r2SCAN meta-GGA gives TaAg (Cmmm) a formation energy of 0.38 eV per atom.